First-principles data

Within RPBE on rev-vdW-DF2 geometries, Na/1H-NbS2 monolayer with one upper-face S monovacancy (one Na atom, no substrate) (remark: the same calculation in r2SCAN+rVV10 missed its lab check) is found to have a ΔETS for atom permeation, referenced to the gas-phase atom of 1.75 eV and a transition-state energy for passing through the sheet, relative to an adatom on the pristine sheet of 4.61 eV.
a single oxygen atom substituted into the ruthenium lattice 0.3 Å beneath the (10-11) face (O displaced from the lattice site after relaxation) was studied in r2SCAN+rVV10 on rescaled rev-vdW-DF2 geometries (remark: the same calculation in rev-vdW-DF2 missed its lab check on pure metals; metastable, as the impurity lies lower away from the site), where its O-for-Ru substitutional energy with μ(O) = E(H2O, gas) − E(H2, gas) and μ(Ru) = E(solid Ru) per atom equals 0.76 eV and its energy of the impurity at this site relative to the same kind of site 4.4 Å deep (negative means more stable here) equals -3.11 eV.
Within DD-r2SCAN, the point defect Mn_{Ge} in diamond-cubic Ge (total magnetization (μB): 4 for q = -1, 5 for q = -2) (remark: such values missed their lab check) is found to have a vertical optical emission energy, conduction band to defect, charge -1 before capture of 0.23 eV, a vertical photoionization energy for electron emission from charge state -2 of 0.34 eV, a vertical PL energy, valence band hole captured by the defect at q = -2 of 0.37 eV and an E_abs for hole photoemission to the valence band from q = -1 (vertical) of 0.47 eV.
Ta(CH3CH(CH2)CH3)(CH3)3Cl adsorbed on the Al-terminated Al3Ta(110) surface was studied in rev-vdW-DF2 (remark: some starts fell apart, so it may be short-lived), where its Bader charge on the adsorbate (net) equals -1.80 e, its adsorbate-induced work function change, one adsorbate per 1.4 nm² equals -0.30 eV and its maximum harmonic vibrational wavenumber of the adsorbate equals 3012 cm-1.
Cl at an interstitial site in amorphous In-Ga oxide (In:Ga = 1:1 at. ratio) (at a site where it rests at charge -1 as a chloride ion, with Cl bonded to Ga at 2.40 Å, Ga at 2.57 Å, In at 2.60 Å, Fermi level at the conduction band minimum, against ½Cl2) was studied in HSE06 hybrid DFT (remark: a learned potential made the glass; not checked against measurements; one site in one model), where its defect formation energy E^f[X^q] for q = -1 equals -0.53 eV.
Within r2SCAN with semicore states, an O atom (bonded to 2 In and 2 Zn at 1.94 to 2.36 Å) in amorphous In-Zn oxide (In:Zn = 1:2) (defect-free, quenched sample 2) (remark: such values missed their lab check; a learned potential made the glass) is found to have a C_Q(¹⁷O) of -3.00 MHz.
Within r2SCAN+rVV10, the reaction As-As + H2O → As-OH + H-As of one molecule with one As-As bond in a-As2Se3 (at one 2.55 Å bond picked as typical, with the attacked As bonded to 2 Se and 1 As, and the leaving As to 2 Se and 1 As at angles of 101° and 103° to the bond, with the molecule beside it, before it reacts) (remark: a learned potential made the glass) is found to have a distance between the attacked and leaving As atoms of 2.54 Å, a distance between the attacked As and the O of the molecule of 3.98 Å, an internuclear distance r from the transferred H to the O of the attacking molecule of 0.97 Å and a r(leaving As···transferred H) of 4.97 Å.
Within r2SCAN meta-GGA, a Ga atom (neighbours O at 1.85, 1.85, 1.86 and 1.93 Å; nearest metal Ga at 3.05 Å; 4.61 Å from the defect) at an O vacancy (charge +1; the missing O was bonded to 1 In and 2 Ga; nearest metals Ga at 1.8 Å, Ga at 2.0 Å, In at 2.1 Å, Ga at 3.6 Å and Ga at 3.6 Å) in a-InGaO (In:Ga = 1:5) (remark: a learned potential made the glass; this form is never the stable one in HSE06) is found to have an atomic s spin population ρs in the PAW sphere of 0.003 electrons, a p spin population ρp inside the atom's PAW sphere of 0.003 electrons and an on-site d spin population (PAW sphere) of 0.001 electrons.
As substituting for Si at the coincidence interface of C54 TiSi2(001) with two sheets of graphene (most stable site, one solute atom per 0.59 nm², matched at 1:4 surface cells, rotated by 0.1°, graphene strained by -2.8% and -3.4%, with a the shortest axis and c the longest) was studied in r2SCAN+rVV10 (remark: an idealized interface, with no sites tried inside the graphene), where its r_min(As–Si) measured from the solute equals 2.45 Å, its r_min(As–Ti) measured from the solute equals 2.52 Å, its r_min(As–C) measured from the solute equals 3.24 Å, its net Bader charge of the As solute equals -0.88 e and its Voronoi atomic volume of segregated As equals 19.3 Å³.
A surface Ir atom (bonded to 9 Ir, and to Cl of the adsorbate; 1.2 Å below the adsorbate-free surface's top heavy atom; one of 2 alike) beside reacted PCl3 (split into Cl2P (on Ir and O) and Cl (on Ir)) on (2×2)-O_fcc/Ir(111) at θ_O = 0.25 (areal coverage of 0.98 per square nanometer) was studied in r2SCAN+rVV10 (remark: other products may be lower), where its length of the shortest iridium–iridium bond equals 2.68 Å, its max. Ir-Ir bond distance equals 2.78 Å and its length of the Ir-Cl bond to the adsorbed species equals 2.45 Å.
An O atom (bonded to 1 In, 1 Ga and 1 Zn at 1.81 to 2.08 Å) in amorphous InGaZnO4 with a low mass density of 5.24 g cm⁻³ (defect-free quenched configuration #4) was studied in r2SCAN meta-GGA (remark: such values missed their lab check; a learned potential made the glass), where its C_Q(¹⁷O) equals 6.24 MHz and its quadrupole asymmetry parameter η equals 0.40.
Within PBEsol on HSE06 geometries, a vacancy of Zr in HfZrO4 (Pc) (polar orthorhombic phase, Hf and Zr in alternate (001) planes, charge -1, spin 1/2, about C1 symmetry) (remark: the state is in doubt) is found to have a total net spin on hafnium atoms of 0.00 electrons, a total net spin on oxygen atoms of 0.99 electrons and a total net spin on zirconium atoms of 0.01 electrons.
Within r2SCAN+rVV10, Hf0.5Zr0.5O2 (polar orthorhombic Pca2₁) doped with Gd on 6.25% of the cation sublattice and charge-balanced by vacancies on 1.56% of O sites (ε = -2% (biaxial), (111) film, Hf15Zr15Gd2O63 SQS supercell, uniform P reversal, oxygen moving across the cation planes via a Pbcm structure) (remark: this method missed its lab check; real films switch at far lower fields) is found to have an intrinsic coercive field from the maximum slope of the switching path, forward of 15.4 MV/cm and an intrinsic coercive field from the maximum slope of the switching path, backward of 14.4 MV/cm.
Within RPBE, CO adsorbed on bare Pd(111) (coverage 0.95 per nm², intact) is found to have a min. d(C–Pd), adsorbate C to surface Pd of 2.07 Å.
Within r2SCAN+rVV10, HfO2 (polar orthorhombic Pca2₁) doped with Sc on 12.5% of the cation sublattice and charge-balanced by vacancies on 3.12% of O sites (0 GPa, one Hf28Sc4O62 quasirandom supercell, lowest of the unconstrained ferroelectric switching paths found, 32 formula units) (remark: not checked against measurements) is found to have a barrier height for polarization switching of 36.5 meV per formula unit.
The point defect Ge_{i} in zinc-blende Si0.5Ge0.5 (an ordered alloy, charge +1, spin 1/2, about Cs symmetry, nucleus: Ge with 4 Ge at 2.44 to 2.60 Å and 1 Si at 2.47 Å, part of the defect, 2.47 Å from the atom with the most spin) was studied in DD-PBE0 on HSE06 geometries (remark: this charge is never the stable one), where its Voronoi spin population of the atom equals 0.040 electrons.
Within RPBE//rev-vdW-DF2, the reaction CH3CH* → CH3* + CH* on Al/Ir-terminated IrAl(110) (remark: not checked against measurements) is found to have a ΔE of reaction with adsorbates at infinite separation of 0.33 eV.
cubic TaH2 (Fm-3m) was studied in PBEsol + Boltzmann transport with electron-phonon scattering (remark: the same calculation in r2SCAN missed its lab check), where its electron-phonon resistivity ρe-ph at T = 295 K equals 17.3 micro-ohm cm and its phonon-limited electron mean free path at 295 K, calculated as ρλ divided by the phonon-limited resistivity equals 4.15 nm.
orthorhombic Pca2₁ HfO2 ((101) film, -1% epitaxial strain) was studied in r2SCAN+rVV10, where its average Bader charge of Hf equals 2.73 e and its average Bader charge of O equals -1.36 e.
cyclo[CH2CH2CH2CHCH]* to cyclo[CH2CH2CHCHCH]* + H* over Si-terminated C54-TiSi2(111) was studied in rev-vdW-DF2, where its C-H bond length in the transition state (breaking bond) equals 1.58 Å, its ν_imag of the transition state (magnitude, slab frozen) equals 681 cm-1, its net adsorbate charge at the transition state from Bader analysis equals -0.99 e and its E_ZPE(TS) − E_ZPE(IS) equals -0.17 eV.
the first intermediate in the aqueous cleavage of the Si-Sn bond of SiF3-SnH3 (a cluster model of SiGeSn) by water (3 further explicit waters, in pure water, associative path; at this point: adduct) was studied in ωB97M-V/SMD//B3LYP-D4, where its Wiberg bond index of the Si–Sn bond to the leaving group equals 0.89, its net atomic charge of the silicon centre from intrinsic atomic orbitals equals 1.61 e, its IAO partial charge of the leaving tin atom equals 0.41 e and its WBI(Si–O, new bond) equals 0.39.
Within LAK on r2SCAN geometries, an In atom (bonded to 5 O; 3.88 Å from the defect) at interstitial H (charge -1; as H on metal; nearest metals In at 1.7 Å, In at 2.2 Å, Zn at 2.3 Å, Zn at 3.4 Å and In at 3.5 Å) in amorphous multicomponent oxide with In, Ga and Zn cations in a mole ratio of 10:1:1 (remark: such values missed their lab check, which had only other elements; a learned potential made the glass; usually not the lowest form at this charge; includes a lasting rearrangement of the glass; the sign means little, as η is near 1) is found to have a quadrupole coupling constant C_Q of ¹¹⁵In of -76 MHz.
Within HSE06-D3(BJ)//r2SCAN+rVV10, the reaction C2H4(g) → C2H4* (addition to dangling bonds; one C atom bonds to each site) at two neighbouring top atoms (bare C and bare C) on otherwise H-passivated 4H-SiC(000-1) (surface supercell of 0.98 nm²) (remark: not checked against measurements) is found to have a reaction energy relative to the separated reactants of -3.90 eV.
mixed W/Se divacancy in a suspended 2H-WSe2 monolayer was studied in HSE06 hybrid DFT (remark: not checked against measurements), where its formation energy when neutral (from bcc W and solid Se) equals 6.85 eV, its ΔEf, neutral charge state, W-rich conditions equals 5.87 eV and its ΔEf, neutral charge state, Se-rich conditions equals 4.90 eV.
An ordered monolayer of C6H6O (R-OH → RO* + H*, R = phenyl, H* on a surface anion) on unfunctionalized Cu2O(111) was studied in BEEF-vdW on rev-vdW-DF2 geometries (remark: this kind of calculation missed its lab check; a non-stoichiometric surface may be more stable; at one density or more, not every molecule is bonded to the surface; at one density or more, protons moved, so the layer isn't quite the equation's product; at one density or more, includes a rearrangement of the surface), where its packing density with the lower energy per molecule (3.23 vs. 4.84) equals 3.23 molecules/nm².
B on As's site in zinc-blende GaAs (F-43m) (charge -2, atom: B with 4 Ga at 2.08 Å, part of the defect) was studied in r2SCAN meta-GGA, where its B Bader charge q (ground state) equals -0.56 e.
Within a mean-field microkinetic model on r2SCAN+rVV10//rev-vdW-DF2 (worse than guessing on published processes), AB-type thermal ALD of CoSi (A = Co(acac)2, B = SiH2Cl2) on the Co,Si-terminated CoSi(100) surface (doses: 10 Pa for 2 s then 100 Pa for 10 s, with 5 s purges, acac: acetylacetonate) (remark: this model missed its lab check; growth from the precursor alone may be false; the model has no sink for the precursor's carbon, so any that stays limits growth; some by-products' volatility is assumed; the precursor may be bound too weakly, as this method favours another spin; the slab's lower magnetic state isn't used; no growth of CoSi, with solid C favoured; that may be false, as this functional puts deposition too far uphill; not yet steady) is found to have a net number of Co atoms deposited per unit area per cycle at 300 °C of 0.00 atoms/nm² and a net number of Si atoms deposited per unit area per cycle at 300 °C of 0.00 atoms/nm².
Within LC-ωPBE-D3(BJ)/SMD//B3LYP-D4 with no outer waters, the aqueous conversion of [In(HCO3)(OH)(H2O)4]⁺ (octahedral, singlet, ligand bound by 1 O, protonated at O) to [In(HCO3)(OH)(H2O)5]⁺ (pentagonal bipyramidal, singlet, ligand bound by 1 O, protonated at O) (balanced by liquid water; ligand, in any protonation state: carbonate) (remark: not checked against measurements) is found to have a standard Gibbs free energy change at 25 °C of 26.0 kJ mol⁻¹.
Within ωB97M-V//r2SCAN+rVV10, the reaction O-Hf(NEtMe)3* + MeNH2 → O-Hf(NHMe)(NEtMe)2* + HNEtMe (co-reactant's ligand exchange; following O-H* + Hf(NEtMe)4 → O-Hf(NEtMe)3* + HNEtMe; the grafted Hf is bonded to one O and one OH of the surface) on low-cristobalite SiO2(101) with 4.9 single silanol groups per square nanometre (surface supercell of 1.63 nm²) (remark: r2SCAN+rVV10 missed its lab check on barriers; a barrierless path may exist; a lower path may exist; other bonds change too) is found to have a reverse activation energy from the adsorbed products of 1.16 eV.
Within HSE06 (relaxed in HSE06), nitrogen substituting for oxygen in amorphous indium gallium zinc oxide (In:Ga:Zn = 3:1:1) (O site originally coordinated by two Ga at 1.85 and 1.95 Å and one In at 2.16 Å) (remark: a learned potential made the glass; not checked against measurements, and a related check on crystals missed; one site in one model) is found to have an effective correlation energy U of 0.19 eV.
Within HSE06 on r2SCAN geometries, an In atom (bonded to 5 O; 3.16 Å from the defect) at interstitial H (charge -1; as H on metal; nearest metals In at 1.8 Å, In at 1.9 Å, In at 3.2 Å, In at 3.3 Å and In at 3.4 Å) in amorphous In2O3 (remark: such values missed their lab check, which had only other elements; a learned potential made the glass; usually not the lowest form at this charge; includes a lasting rearrangement of the glass) is found to have a quadrupole coupling constant C_Q of ¹¹⁵In of 266 MHz.
the bcc-Mo Σ19 (116)[1-10] symmetric tilt grain boundary containing Ti (on Mo sites, solute coverage 3.27 atoms/nm²) was studied in r2SCAN + Landauer transport (remark: this method missed its lab check on pure metals' clean boundaries; may not be converged), where its impurity-induced excess boundary resistance (resistance × area) equals -0.113 fΩ m², its RA product equals 0.738 fΩ m², its mean electron reflectivity equals 47.8 % and its ballistic Landauer conductance per unit area equals 0.6474 ×10¹⁵ S/m².